| Crystal | Symmetry | Case | Theory | Remark | Result |
|---|---|---|---|---|---|
| 4H-SiC | P63mc | As on Si's site next to a vacancy of Si, on the hexagonal site of Si and the quasi-cubic site of Si, net spin 3 μB at charge 0 and 2 μB at charge -1, in a metastable form at charge -1 | HISS | the same atoms are lower as another defect; the spin is unsure | mass-weighted displacement ΔQ between the charge states (0/-1) 0.89 amu^½ Å; largest displacement of an atom between the charge states (0/-1) 0.09 Å |
| monoclinic hafnium oxide | P2₁/c | sulfur-vacancy pair (SO–VO), O sites with 3 Hf ligands, mean bond length 2.08 Å, and 3 Hf ligands, mean bond length 2.08 Å, net spin moment 0 μB when the charge is 0 and 1 μB when it is -1, metastable geometry at charge 0 | r²SCAN | one charge is never the lowest (negative U) | mass-weighted displacement ΔQ between the charge states (0/-1) 2.75 amu^½ Å; largest displacement of an atom between the charge states (0/-1) 0.15 Å |
| IGZO (InGaZnO₄) | P2/m | tungsten-vacancy pair (WIn–VZn), with an ordered cation distribution, In sublattice site surrounded by 6 O at 2.19 Å on average, net spin moment 0 μB when the charge is +1 and 1 μB when it is 0 | r²SCAN | one charge would lose its carrier to a band | mass-weighted displacement ΔQ between the charge states (+1/0) 1.80 amu^½ Å; largest displacement of an atom between the charge states (+1/0) 0.11 Å |
| gallium nitride (GaN) | - | beryllium-vacancy pair (BeGa–VGa), net magnetization 2 μB (q = +2), 1 μB (q = +1) | r²SCAN | the same atoms are lower as another defect | mass-weighted displacement ΔQ between the charge states (+2/+1) 1.91 amu^½ Å; largest displacement of an atom between the charge states (+2/+1) 0.20 Å |
| monoclinic zirconia | - | technetium replacing zirconium (TcZr), net magnetization 1 μB (q = +2), 2 μB (q = +1) | HSE06 | - | mass-weighted displacement ΔQ between the charge states (+2/+1) 2.14 amu^½ Å; largest displacement of an atom between the charge states (+2/+1) 0.13 Å |
| wurtzite AlN | P63mc | As on Al's site, net spin 1 μB at charge +1 and 0 μB at charge 0 | r²SCAN | one charge is never the lowest (negative U) | mass-weighted displacement ΔQ between the charge states (+1/0) 4.18 amu^½ Å; largest displacement of an atom between the charge states (+1/0) 0.81 Å |
| interstitial H near the Al₂SiO₅/GaN(0001) interface | - | a-Al₂SiO₅ on N-face GaN(0001̄), interface 2, 2.8 Å into the a-Al₂SiO₅, 1 O neighbours for q = +1, 1 Al for q = -1 | HSE06 | one site in one model; one charge is only metastable; its depth differs with its charge; this method missed its lab check; includes rebonding | mass-weighted displacement ΔQ between the charge states (+1/0) 14.6 amu^½ Å |
| interstitial H near the interface of pseudomorphic Si on Si0.75Ge0.25(001) | - | 4.1 Å deep in Si₀.₇₅Ge₀.₂₅ from interface 1, bonded to 2 Si in the +1 charge state and to 1 Si in the -1 state | HSE06 | one site in one model; this method missed its lab check; includes rebonding | mass-weighted displacement ΔQ between the charge states (+1/-1) 6.1 amu^½ Å |